First-principles data

When the splitting of a free FeBr2(CO)2 molecule into neutral FeBr(CO)2 and Br fragments is calculated with B2GP-PLYP-D3(BJ)//ωB97X-D3(BJ) (remark: not checked against measurements; a ground state's spin is unsure; spin-contaminated), the bond dissociation energy at 0 K is 2.75 eV.
When the splitting of a free MoO2F2 molecule into neutral MoO2F and F fragments is calculated with PBE0-D3(BJ)//ωB97X-D3(BJ) (remark: not checked against measurements), the bond dissociation energy at 0 K is 5.54 eV.